Calculated properties

crystal	symmetry	case	functional	remark	result
freestanding (111)-oriented monoclinic ZrO2 (P21/c) thin film with a thickness of 5 cation layers	-	49 Å² surface cell, 4 × (one O swapped for 2 F) on each of the top and bottom faces	one-shot HSE06 on r²SCAN+rVV10 orbitals and geometries	not checked against measurements; the k-mesh can miss a band edge	EA (bulk band edge, mean of both faces) 5.19 eV
α-germanium monotelluride	R3m, #160	Au substituting for Ge	r²SCAN+rVV10 with HSE06 band edges + a hydrogenic model with r²SCAN's band mass	spin-orbit coupling matters here, and is left out; less sure for a partly filled d or f shell; this method missed its lab check	(-/0) acceptor level above the valence band 0.00 eV; (-/0) acceptor level below the conduction band 0.72 eV
polar orthorhombic (Pca21) ZrO2 with Ba on 3.12% of the cation sites and compensating vacancies on 1.56% of the O sites	-	(001) film at 0% biaxial strain, one quasi-random Zr31BaO63 cell, lowest unconstrained path found for polarization reversal in 32 formula units	DFT (PBEsol)	not checked against measurements	energy barrier for polarization reversal 31.9 meV per formula unit
α-aluminum trifluoride	R-3c, #167	Mg substituting for Al	DFT (r2SCAN)	-	shortest Mg–F bond length, q = 0 1.83 Å; magnitude of the Mg displacement from its lattice site for defect charge 0 0.24 Å
In-Ga-Zn oxide (amorphous, 1:1:4 metal atomic ratio)	-	O atom (neighbours Ga at 1.83 Å (which has 4 O), Zn at 1.95 Å (4 O), Zn at 2.11 Å (5 O); 2.41 Å from the defect) with the most spin in its sphere at interstitial H (charge 0; as H on metal; nearest metals Zn at 1.7 Å, Zn at 1.8 Å, Ga at 3.1 Å, Ga at 3.2 Å and Zn at 3.7 Å)	HSE06 on r²SCAN geometries	a learned potential made the glass; the structure isn't a minimum in HSE06; this form is never the stable one in HSE06	l = 0 component of the spin population in the atom's PAW augmentation sphere 0.006 electrons; atomic p spin population (PAW sphere) 0.211 electrons
scandium trialuminide	Pm-3m, #221	off-stoichiometric, +0.2 at.% Al	RPBE + transition-state theory with r²SCAN vibrations	the same calculation in r2SCAN missed its lab check on diffusion in compounds; a lower path may exist	local Arrhenius slope at 300 °C, as an activation energy, of the net-transport (not tracer) diffusivity of Sc 3.15 eV; log₁₀ of the Sc diffusivity for net mass transport (not the tracer diffusivity) in cm²/s at 100 °C -43.5; log₁₀ of the Sc diffusivity for net mass transport (not the tracer diffusivity) in cm²/s at 300 °C -28.6; log₁₀ of the Sc diffusivity for net mass transport (not the tracer diffusivity) in cm²/s at 400 °C -24.5
H segregant at the Σ3 (111)[1-10] STGB in bcc Mo	-	0.69 nm² per solute atom	RPBE	only its sign in r2SCAN was checked against measurements	Rice-Wang change in cleavage work per impurity atom (negative when embrittling), impurity left in place on cleavage -0.30 eV
gas-phase dissociation TeH(tBu)⁺ → TeH + tBu⁺	-	-	ωB97M-V//ωB97X-D3(BJ)	not checked against measurements	0 K dissociation energy 0.59 eV